First-principles data

inward hopping of F atoms at the TiSi(210) surface with Si/Ti termination, axes b < c < a, the most weakly bound atom of an adsorbed layer of 5.1 F atoms/nm² (5 per cell), with the others left on the surface, from its most stable site on the surface to that up to 2.15 Å deep by rev-vdW-DF2 + harmonic transition-state theory (remark: not checked against measurements) -> log10 of the rate constant in s⁻¹ (200 °C) -9.9, log10 of the rate constant in s⁻¹ (300 °C) -6.0, log10 of the rate constant in s⁻¹ (400 °C) -3.3
Si52N56H16 model of Si-rich a-SiN:H with 13% hydrogen content, reaction Si-N + HBr → Si-Br + H-N of one molecule with one Si-N bond, at one 1.74 Å bond picked for a low transition state and for a low product, with the attacked Si bonded to 2 N and 2 Si, and the leaving N to 1 H and 2 Si at angles of 113° and 138° to the bond by transition-state theory on r2SCAN+rVV10 (remark: not checked against measurements; the glass is a bond-switching model; may be several orders of magnitude too high; the attacked bond doesn't fully break; no tunnelling or back reaction) -> log10 of the rate constant in s⁻¹ (once the molecule is beside the bond, 25 °C) 8.5, log10 of the rate per bond in s⁻¹ (in equilibrium with the gas at 1 bar, 25 °C) 6.3
outward diffusion of O at the Si/Ti-terminated Ti5Si3(0001) surface, the most weakly bound atom of an adsorbed layer of 4.2 O atoms/nm² (2 per cell), with the others left on the surface, from its most stable site up to 2.15 Å deep to that on the surface by rev-vdW-DF2 + harmonic transition-state theory (remark: not checked against measurements; the saddle leads to a state with another adatom moved) -> log10 of the rate constant in s⁻¹ (200 °C) -15.9, log10 of the rate constant in s⁻¹ (300 °C) -10.9, log10 of the rate constant in s⁻¹ (400 °C) -7.3
F diffusion toward the bulk at the W(100) surface, fluorine coverage 1.2 nm⁻², from the most favorable site on the surface to the most favorable one at most 2.15 Å beneath it by rev-vdW-DF2 + harmonic transition-state theory (remark: not checked against measurements) -> log10 of the rate constant in s⁻¹ (200 °C) -59.9, log10 of the rate constant in s⁻¹ (300 °C) -47.4, log10 of the rate constant in s⁻¹ (400 °C) -38.6
F migration toward the interior of θ-CuAl2 at its Al-terminated (001) surface, 5.5 at./nm² of adsorbed F (4 per simulation cell), surface-to-subsurface migration of the weakest-bound atom between its most stable sites, final depth up to 2.15 Å, others as surface spectators by BEEF-vdW + harmonic transition-state theory on rescaled rev-vdW-DF2 geometries and vibrations (remark: not checked against measurements; the saddle leads to a state with another adatom moved) -> log10 of the rate constant in s⁻¹ (200 °C) -7.5, log10 of the rate constant in s⁻¹ (300 °C) -4.0, log10 of the rate constant in s⁻¹ (400 °C) -1.5